Ga8Al3 [C2/m]
functional: PET-OMAD-S (machine-learned potential)
remark: doubtful: it relaxed to a cell whose proportions differ from the given one's by over 8%
V/N: 17.1 A^3/atom